the reaction Rh(Me-amd)(CO)2* → Rh(Me-amd)(CO)* + CO* on Rh(111) precovered with 11.4 Al per nm², 1.57 nm² cell, Me-amd: N,N'-dimethylacetamidinate; optB88-vdW//rev-vdW-DF2 (remark: the same calculation in rev-vdW-DF2 missed its lab check on clean surfaces' barriers; the layer has a lower arrangement that the search missed; the barrier may be far too high, as the path may not begin at the reactant's lowest pose; the surface itself rearranges; the search may have missed a lower arrangement of the layer; only an estimate, as no saddle converged); transition-state energy referenced to the vapour-phase reactant -3.22 eV
rhodium monosilicide (space group Pnma), vacancy-mediated migration of Au, at a Si lattice site with a paired Si vacancy, cell axes ordered b < a < c, rich limits bounded by the pure elements or by spontaneously forming vacancies, no competing compounds included; r2SCAN meta-GGA (remark: this method missed its lab check; diffusion in real samples may be far faster); activation energy for diffusion including vacancy formation in the rhodium-rich limit 1.62 eV; activation energy for diffusion including vacancy formation in the silicon-rich limit 3.32 eV